DFT results

Compound, Space group, System, Method, Remark, Result
TiCoSi, #189, "Mn atom occupying a Ti lattice site (Mn_Ti), Mn doping level: 16.7%", PBEsol, -, mean density of states in a window of roughly ±0.4 eV centred on E_F 0.749 states/eV per atom; spin polarisation near the Fermi level -2.43 %; total spin moment m_s of the cell 3.029 μB; largest single-site spin moment (m_max) 2.297 μB
CuSn2As3, Cc, "(010) surface, 12.4 Å film", PBEsol, -, workfunction 4.52 eV
Li2TeCl6, #162, -, HSE06+D3, -, cell volume per atom 24.0 Å3/atom
ordered In0.5Al0.5As0.5Sb0.5, #31, "(100) facet, 10.8 Å thick film", PBEsol, -, E_vac − E_VBM 4.99 eV
K2AgVCl6, #164, -, PBEsol, -, mean density of states in a window of roughly ±0.2 eV centred on E_F 0.718 states/eV per atom; spin polarisation near the Fermi level 100 %; Hill-averaged shear modulus G_H 3.87 GPa; E_VRH 10.59 GPa; elastic tensor component C11 27.78 GPa; elastic tensor component C12 10.14 GPa
Rh5Cu, #12, "(110) facet, 10.2 Å thick film", HSE06, -, computed band-gap energy 0.00 eV
LaMn3Ge2, #194, -, HSE06, -, net spin moment 1.32 μ_B/atom
V6Cr5In, #71, -, LDA, -, mean density of states in a window of roughly ±0.4 eV centred on E_F 0.920 states/eV per atom
Fr2SnI4, #139, "(001) facet, 9.6 Å thick film", HISS+SOC, doubtful: it includes the strain energy of another functional's geometry, surface energy γ 0.07 J m-2
In2SeS, P2/m, -, r2SCAN, -, directional harmonic mean hole mass ⟨1/m_h*⟩⁻¹ 0.335 m_0
In2GeSTe2, #156, "(11-20) facet, 6.2 Å thick film", HSE06, doubtful: it includes the strain energy of another functional's geometry, surface energy γ 0.13 J m-2
PbNbO3, #221, "In atom occupying a Pb lattice site (In_Pb), In doping level: 14.3%", LDA, -, mean density of states in a window of roughly ±0.4 eV centred on E_F 0.325 states/eV per atom
Rh3Ni2, I4/mmm, "neutral Rh vacancy (next to 4 Ni and 8 Rh), 25-atom cell", r2SCAN, -, average outward movement of the atoms coordinating the defect site -0.030 Å; largest displacement magnitude among host-lattice atoms 0.042 Å
titanium(II) telluride, #62, "(010) facet, 11.0 Å thick film", HISS+SOC, doubtful, computed lowest direct bandgap 0.691 eV
NaHgSe, #12, "neutral Na-on-Hg antisite defect (Na_Hg), 24-atom host supercell, chemical potentials taken from the elemental phases", HSE06, -, energy of formation 0.07 eV
Sr2Ga3, #15, "Ge atom occupying a Ga lattice site (Ge_Ga) (site 3 of 3), sublattice concentration 1/18", LDA, doubtful: it includes the strain energy of another functional's geometry, substitution energy E_sub -0.62 eV
CaMo2O6, #12, -, PBEsol, -, largest single-site spin moment (m_max) 0.391 μB
Pb7S3Se4, #12, -, PET-OMAD-S (machine-learned potential), -, B_0 49 GPa
Sr2Cu2ZnO2S2, #139, "(100) facet, 6.0 Å thick film", MS-PBEl, -, E_vac − E_VBM 3.61 eV
Zr2TiPdTe8, -, "neutral Ti-on-Zr antisite defect (Ti_Zr) (site 1 of 2) in a sheet, supercell size: 36 atoms", r²SCAN+D3(BJ), -, workfunction 4.79 eV
Mg6Y2Zr, #191, "(10-10) facet, 7.7 Å thick film", HSE06, -, mean density of states in a window of roughly ±0.2 eV centred on E_F 0.940 states/eV per atom
Co3Pt4Ni, #139, "(100) facet, 5.7 Å thick film", r2SCAN, -, workfunction 5.06 eV
Ti6Ni7Al16, #225, "Ge atom occupying an Al lattice site (Ge_Al) (12-fold site), sublattice concentration 1/16", HSE06, -, mean density of states in a window of roughly ±0.4 eV centred on E_F 0.255 states/eV per atom
iron metagermanate clinopyroxene, -, "(001) facet, 10.0 Å thick film", HSE12, doubtful: this k-mesh is coarse for a metal, electron affinity (EA) 4.00 eV
BaSr2Ag3O6, C2/m, -, HSE06, -, computed band-gap energy 0.00 eV
MnCo2Ge, #123, "neutral Ge-on-Co antisite defect (Ge_Co), supercell size: 32 atoms", r2SCAN, -, mean density of states in a window of roughly ±0.4 eV centred on E_F 0.344 states/eV per atom; spin polarisation near the Fermi level 40.23 %; total spin moment m_s of the cell 41.24 μB; largest single-site spin moment (m_max) 3.311 μB
Ba2RuO2Se2, #12, -, r2SCAN, -, heat of formation -1.90 eV per atom
Ag2Al, #129, "(100) facet, 4.3 Å thick film", r2SCAN, doubtful, mean density of states in a window of roughly ±0.2 eV centred on E_F 0.331 states/eV per atom
TiTaSi, -, "(100) film, ~11 Å thick, indexed on the ordered crystal's axes, outermost Ti replaced by Nb", r2SCAN, -, mean density of states in a window of roughly ±0.2 eV centred on E_F 0.712 states/eV per atom
SrGe2I6, -, "neutral I vacancy (next to 3 Ge) in a sheet, 27-atom cell", HSE12s, -, electron affinity (EA) 4.24 eV
ordered In0.125Ga0.75Al0.125Sb, #1, "neutral Sb vacancy (V_Sb) (site 3 of 8), 32-atom host supercell, chemical potentials taken from the elemental phases", r²SCAN+rVV10, doubtful: it includes the strain energy of another functional's geometry, energy of formation 3.11 eV
CsClF, #139, "(110) facet, 9.0 Å thick film", r2SCAN, -, surface energy γ 0.12 J m-2